Calculations on Cd3Hg2S3Te2 in R3m, no. 160 with GGA-PBEsol yield a VRH shear modulus G of 14.51 GPa, a Young's modulus (Voigt–Reuss–Hill average) of 39.70 GPa, a stiffness matrix element C11 of 73.88 GPa, a stiffness matrix element C12 of 39.15 GPa, a stiffness matrix element C13 of 35.67 GPa and a stiffness matrix element C33 of 83.11 GPa.
With r²SCAN, we obtain for YMn2Al2 in I4/mmm (remark: not the ground state; doubtful) a volume of 19.3 Å^3/atom.
Calculations on TaW in Cmme, no. 67 (using the WMo cell parameters) with r²SCAN yield a computed bandgap energy of 0.00 eV.
With SCAN, we obtain for CaIr5 in P6/mmm, no. 191 a density of states within about 0.2 eV of the Fermi energy of 1.403 states/eV per atom.
With HSE, we obtain for CNRb in R3m, no. 160 a computed bandgap energy of 6.65 eV.
With GGA-PBEsol, we obtain for AsBePSn in I212121, no. 24 a hole effective mass m_h* harmonically averaged over directions of 0.179 m₀.
With GGA-PBEsol, we obtain for Ag4CO6Si in Pm, no. 6 a density of states within about 0.4 eV of the Fermi energy of 0.119 states/eV per atom.
Calculations on ordered Hf0.75Zr0.25Fe in I4/mmm, no. 139 (I4/mmm configuration, 50% heteroatomic pairs) with r2SCAN-L yield a density of states within about 0.4 eV of the Fermi energy of 0.533 states/eV per atom.
With r²SCAN, we obtain for Al2CoMn in P4/mmm, no. 123 a density of states within about 0.2 eV of the Fermi energy of 0.574 states/eV per atom, an average Fermi velocity of 4.149 10⁵ m/s, a near-E_F spin polarization of -12.08 % and a largest single-site spin moment (m_max) of 3.094 μB.
Calculations on AuCdF5 in P-1, no. 2 (biaxially strained by -2.25% in the (001) plane, cell otherwise fixed) with evGW0@r2SCAN yield a computed direct band gap of 6.879 eV.
Calculations on ordered Mg0.2Zn0.8O in Immm, no. 71 with MACE-MPA-0+D3(BJ) (machine-learned potential) (remark: without LO-TO splitting) yield a highest-frequency Γ mode without LO–TO splitting of 532 cm⁻¹.
With HISS, we obtain for WV3P4 in Pm a density of states within about 0.2 eV of the Fermi energy of 0.370 states/eV per atom.
Calculations on LiPd8 in I4/mmm, no. 139 (using the Pd8Cu cell parameters) with r2SCAN+rVV10 yield a computed bandgap energy of 0.00 eV.
Calculations on Al4CuNi3 in Pmmm, no. 47 (using the Pt3CuAl4 cell parameters) with AM05 yield a density of states within about 0.2 eV of the Fermi energy of 0.382 states/eV per atom.
Calculations on Ge2O8SiSn in Cmmm, no. 65 with GGA-PBEsol yield a volume of 9.6 Å^3/atom.
With SevenNet-0 (machine-learned potential), we obtain for F2GaH4Y in I4/mmm, no. 139 (remark: without LO-TO splitting) a highest-frequency Γ mode without LO–TO splitting of 2197 cm⁻¹.